Calculated properties

When side-chain bond scission in cyclo[C(CH(CH2)2)CCHC(CH3)(O)CCH]* to form cyclo[C(CH(CH)(CH2))CCHC(CH3)(O)CCH]* and H* on Ru(10-15) is calculated with RPBE//rev-vdW-DF2, the transition-state energy relative to the adsorbed reactant is 0.46 eV.
We ran r²SCAN+rVV10 on aluminum-doped monoclinic HfO2 (P21/c) with a dopant cation fraction of 12.5%, compensating oxygen vacancies at a site fraction of 3.12% and the dopants filling neighboring cation planes one by one along the polar phase's c direction (Hf28Al4O62 periodic cell, no epitaxial constraint, relaxed lattice) (remark: not checked against measurements) and found that its bulk modulus (Voigt–Reuss–Hill average) is 207 GPa and its Hill-averaged shear modulus is 89 GPa.
We ran r²SCAN on HSE06 geometries on a nitrogen-for-oxygen substitution adjacent to a nitrogen-for-oxygen substitution in alpha-quartz SiO2 (P3221, #154) (q = -1, S = 1/2, approximately C1 symmetry) (remark: HSE06, which gave the structure, may spread the hole too far) and found that its total net spin on nitrogen atoms is 0.94 electrons, its total net spin on oxygen atoms is 0.05 electrons and its total net spin on silicon atoms is 0.00 electrons.
We ran r²SCAN ΔSCF on r²SCAN+rVV10 geometries on a surface Ga atom (bonded to 3 O, and to O of the adsorbate; 1.3 Å below the adsorbate-free surface's top heavy atom) beside intact adsorbed hexafluoroacetylacetone (enol) on amorphous InGaZnO4 with 6.9 OH per nm² (coverage 0.86 per nm²) (remark: its lab check passed, but had no case like this; one small patch, and a learned potential made the glass; the surface is metastable, as it has a lower form; at best metastable, as a reacted form is lower; a bond of the surface opens) and found that its ΔBE(Ga 2p3/2) vs. the substrate peak is 0.86 eV, its Ga 2p3/2 BE shift from the substrate line (initial-state part only) is 0.49 eV and its ΔBE_final(Ga 2p3/2) vs. substrate peak is 0.37 eV.
When the gas-phase reaction Ru(PhEt)(chd) → Ru(chd) + PhEt (PhEt: ethylbenzene, chd: 1,3-cyclohexadiene) is calculated with r²SCAN-D4//PBE0-D3(BJ) (remark: not checked against measurements), the ΔHr(T = 298 K) is 311.9 kJ/mol.
When the asymmetric (-7 7 -2)/(-5 5 -6) grain boundary with 33° misorientation in θ-CuAl2 is calculated with r²SCAN + Landauer transport (remark: this method missed its lab check on pure metals' clean boundaries; may depend on the cell's size), the specific resistance is 1.41 fΩ m², the ⟨R⟩ for electrons impinging from the (-7 7 -2) grain is 56.5 %, the ⟨R⟩ for electrons impinging from the (-5 5 -6) grain is 58.3 % and the specific Landauer conductance (per unit area) is 0.4067 ×10¹⁵ S/m².
We ran hybrid DFT (HSE06) on Mo on Te's site in free-standing monolayer 2H-MoTe2 (remark: not checked against measurements) and found that its formation energy when neutral (from bcc Mo and solid Te) is 4.08 eV, its defect formation energy in the neutral charge state, Mo-rich limit is 3.58 eV and its defect formation energy in the neutral charge state, Te-rich limit is 5.08 eV.
When the SiF3 + SiH3⁺ product channel in the gas-phase dissociation of Si(SiH3)F3⁺ is calculated with ωB97M-V//ωB97X-D3(BJ) (remark: not checked against measurements), the 0 K dissociation energy is 0.97 eV.
We ran DFT (r2SCAN) on a Zn atom (bonded to 5 O; 3.79 Å from the defect) at an O vacancy holding two H (charge +2; as one H on metal and a hydroxyl; the missing O was bonded to 3 In and 1 Zn; nearest metals Zn at 1.9 Å, In at 2.2 Å, In at 2.2 Å, In at 2.7 Å and Zn at 3.3 Å) in a-InZnO (In:Zn = 1:1) (remark: not checked against measurements; a learned potential made the glass; the structure isn't a minimum in HSE06; without the cell's charged background, about 0.2 eV higher per unit of positive charge; with the core hole its sign may differ) and found that its Zn 1s binding energy shift in the initial-state approximation, relative to the Zn mean in the pristine film is 0.19 eV and its initial-state contribution to the Zn 1s binding energy shift, referenced to the same atom with no defect present is 0.36 eV.
We ran LAK on r²SCAN geometries on a Ga atom (bonded to 4 O; 3.88 Å from the defect) at an O vacancy (charge +2; the missing O was bonded to 2 In and 1 Ga; nearest metals In at 2.2 Å, Ga at 2.9 Å, Zn at 3.2 Å, In at 3.4 Å and Ga at 3.8 Å) in amorphous InGaZnO_x (In/Ga/Zn molar ratio 2/1/1) (remark: such values missed their lab check; a learned potential made the glass) and found that its C_Q (e²qQ/h) of ⁷¹Ga is 25.3 MHz.
When platinum at an interstitial site in alpha-Al2O3 (R-3c, #167) (minimum-energy configuration at every charge state) is calculated with DD-r²SCAN (remark: not checked against measurements), the relaxation volume at charge +2, Fermi level at the top of the valence band is 20.2 Å³, the relaxation volume (charge state +2, electron reservoir at the CBM) is 36.3 Å³, the strain derivative of the defect formation energy, dE_f/dε, for biaxial tension in the (001) plane, q = +2, EF at the VBM is -255 meV/%, the strain sensitivity of the defect formation energy under [100] uniaxial tensile stress, signed minimum over orientations (q = +2, Fermi level at VBM) is -153 meV/% and the max. dE_f/dε over orientations (uniaxial stress ∥ [100], tensile ε > 0, q = +2, EF = E_VBM) is -46 meV/%.
When SF6 adsorption on OH- and H-covered Si(100)-2×1, one OH and one H per dimer, all OH on the same side of the row (molecularly adsorbed at 0.85 per nm²) is calculated with r²SCAN+rVV10 (remark: at best metastable, as a reacted form is lower in r2SCAN+rVV10), the net Bader charge of the adsorbate is -0.03 e and the vacuum level shift ΔE_vac due to adsorption is 0.00 eV.